DFT results

We ran HISS on O vacancy with 2 added F atoms near the amorphous HfO2/amorphous In3GaZn2O8 interface (0.0 Å into the amorphous HfO2 from interface 2) (remark: one site in one model; shallow levels aren't counted) and found that its stable charge with the Fermi level at the VBM of amorphous In3GaZn2O8 is 2 e and its stable charge with the Fermi level at the CBM of amorphous In3GaZn2O8 is 0.00 e.
We ran TASK on In vacancy with 3 added H atoms near the amorphous Al2O3/amorphous In3GaZn2O8 interface (2.3 Å into the amorphous In3GaZn2O8 from interface 1) (remark: one site in one model; shallow levels aren't counted) and found that its stable charge with the Fermi level at the VBM of amorphous In3GaZn2O8 is 2 e and its stable charge with the Fermi level at the CBM of amorphous In3GaZn2O8 is 0.00 e.